Computed values

## gas-phase ligand exchange between InH(CH$_3$)$_2$ and BH$_3$ to form InH$_2$(CH$_3$) and BH$_2$CH$_3$
PW6B95-D3(BJ)//ωB97X-D3(BJ) results
remark: not checked against measurements
H(products) − H(reactants) at 298 K: -37.1 kJ/mol

## protolytic elimination of HCl from Ti(CH$_3$)Cl$_3$ + H$_2$O$_2$ to form Ti(CH$_3$)(OOH)Cl$_2$ in the gas phase
CCSD(T)//ωB97X-D3(BJ) results
remark: the same calculation in ωB97M-V missed its lab check on transition metals' reaction enthalpies
H(products) − H(reactants) at 298 K: -5.1 kJ/mol